1. N2H4* → NH2NH* + H* on Ru(0001) with 1.3 chd per nm², 1.59 nm² cell, chd: 1,3-cyclohexadiene: harmonic transition-state theory on r2SCAN+rVV10//rev-vdW-DF2 (remark: the same calculation in rev-vdW-DF2 missed its lab check on clean surfaces' barriers; the search may have missed a lower arrangement of the layer; any barrier to entering the layer is left out) common logarithm of the reaction probability per surface collision from the gas phase at 300 °C, layer blocking not included 0.0
2. reaction Ir(MeCp)(cod)* → Ir(MeCp)* + cod* on Ir(211) precovered with 7.7 O per nm², 1.82 nm² cell, cod: 1,5-cyclooctadiene: harmonic transition-state theory on RPBE//rev-vdW-DF2 (remark: DFT didn't follow the whole path; may be too fast, as any rise to the separated fragments isn't counted) common logarithm of the reaction probability per surface collision from the gas phase at 300 °C, layer blocking not included -10.5
3. HCHO* dissociation to HCO* and H* on the Mo(110) surface at a Cp precoverage of 2.3 nm⁻², lateral cell area: 1.75 nm²: harmonic transition-state theory on r2SCAN+rVV10//rev-vdW-DF2 (remark: the same calculation in rev-vdW-DF2 missed its lab check on clean surfaces' barriers; any barrier to entering the layer is left out) common logarithm of the reaction probability per surface collision from the gas phase at 300 °C, layer blocking not included 0.0
4. reaction Ni(dmap)2* → Ni(CH3N(CH3)CH2C(CH3)O)(dmap)* + H* on Ni/Si-terminated NiSi(111) precovered with 3.9 I per nm², 1.54 nm² cell, dmap: 1-dimethylamino-2-propoxide: harmonic transition-state theory on rev-vdW-DF2 (remark: this method missed its lab check on clean surfaces' barriers; the saddle has no imaginary mode on a rigid slab; any barrier to entering the layer is left out; may be too fast, as any rise to the separated fragments isn't counted) common logarithm of the reaction probability per surface collision from the gas phase at 300 °C, layer blocking not included 0.0
5. NH3* dissociation to NH2* and H* on the Rh(211) surface at a Cp precoverage of 1.7 nm⁻², lateral cell area: 1.78 nm²: harmonic transition-state theory on RPBE//rev-vdW-DF2 (remark: the search may have missed a lower arrangement of the layer; any barrier to entering the layer is left out) common logarithm of the reaction probability per surface collision from the gas phase at 300 °C, layer blocking not included -6.1
6. the reaction SiH3Cl* → SiH2Cl* + H* on Si-terminated TaSi2(10-12) precovered with 7.9 CH3O per nm², 1.53 nm² cell: harmonic transition-state theory on RPBE//rev-vdW-DF2 (remark: the layer has a lower arrangement that the search missed; the saddle has no imaginary mode on a rigid slab; the surface itself rearranges; the search may have missed a lower arrangement of the layer; may include a further rebuilding of the surface; any barrier to entering the layer is left out; the saddle is mainly another motion than the bond's breaking) common logarithm of the reaction probability per surface collision from the gas phase at 300 °C, layer blocking not included -14.6
7. reaction Ni(tmeda)Cl2* → NiCl2* + tmeda* on Al/Ni-terminated NiAl(110) precovered with 6.1 Cl per nm², 1.64 nm² cell, tmeda: tetramethylethylenediamine: harmonic transition-state theory on RPBE//rev-vdW-DF2 (remark: the barrier may be too high, as the path starts above the reactants' lowest state; the search may have missed a lower arrangement of the layer; the path may rise further; any barrier to entering the layer is left out; only an estimate, as no saddle converged; may be too fast, as any rise to the separated fragments isn't counted; may be bound too weakly, as this method favours another spin) common logarithm of the reaction probability per surface collision from the gas phase at 300 °C, layer blocking not included -18.2
8. elementary step SiH3CH3* → SiH2CH3* + H* on NbSi2(10-12) (Si termination) with CH3 pre-adsorbed at 7.8 per nm², lateral cell area: 1.53 nm²: harmonic transition-state theory on RPBE//rev-vdW-DF2 (remark: the barrier may be far too high, as the path may not begin at the reactant's lowest pose; the surface itself rearranges; the layer rearranges into a higher form than its reference, and a lower one may exist; may include a further rebuilding of the surface; any barrier to entering the layer is left out) common logarithm of the reaction probability per surface collision from the gas phase at 300 °C, layer blocking not included -15.5
9. the reaction SiCl4* → SiCl3* + Cl* on Co/Si-terminated CoSi(100) precovered with 2.6 acac per nm², 1.56 nm² cell, acac: acetylacetonate: harmonic transition-state theory on RPBE//rev-vdW-DF2 (remark: may be too fast, as any rise to the separated fragments isn't counted) common logarithm of the reaction probability per surface collision from the gas phase at 300 °C, layer blocking not included -22.7
10. the reaction WO2Cl2* → WO2Cl* + Cl* on Si-terminated tetragonal WSi2(112) precovered with 7.2 H per nm², 1.24 nm² cell: harmonic transition-state theory on r2SCAN+rVV10//rev-vdW-DF2 (remark: the same calculation in rev-vdW-DF2 missed its lab check on clean surfaces' barriers; the saddle has no imaginary mode on a rigid slab; the layer rearranges into a higher form than its reference, and a lower one may exist; may be too fast, as any rise to the separated fragments isn't counted) common logarithm of the reaction probability per surface collision from the gas phase at 300 °C, layer blocking not included 0.0
11. the reaction Ti(CH3CH(CH3)O)4* → Ti(CH3CH(CH3)O)3(CH3C(CH3)O)* + H* on Si-terminated C54-TiSi2(111) precovered with 7.7 CH3 per nm², 1.82 nm² cell: harmonic transition-state theory on RPBE//rev-vdW-DF2 (remark: the surface itself rearranges; a lower path may have been missed; may be too fast, as any rise to the separated fragments isn't counted) common logarithm of the reaction probability per surface collision from the gas phase at 300 °C, layer blocking not included -31.9
12. RuAl(100) surface reaction RuH2(PF3)4* → RuH(PF3)4* + H* (Al-terminated slab, 14.9 at./nm² of preadsorbed Al), lateral cell area: 1.61 nm²: harmonic transition-state theory on RPBE//rev-vdW-DF2 (remark: the layer is metastable; may be too fast, as any rise to the separated fragments isn't counted) reactive sticking coefficient at 300 °C (log10) -10.3
13. SiH3Cl* → SiH2Cl* + H* on O-precovered, Si-terminated Mo3Si(110) (17.0 O/nm²), lateral cell area: 1.35 nm²: harmonic transition-state theory on optB88-vdW//rev-vdW-DF2 (remark: the same calculation in rev-vdW-DF2 missed its lab check on clean surfaces' barriers; the layer has a lower arrangement that the search missed; the surface itself rearranges; counts from the reactant's rearranged layer; the top may be too high, as its layer is in a higher form than the reactant's; the search may have missed a lower arrangement of the layer; may include a further rebuilding of the surface; only an estimate, as no saddle converged) common logarithm of the reaction probability per surface collision from the gas phase at 300 °C, layer blocking not included -38.6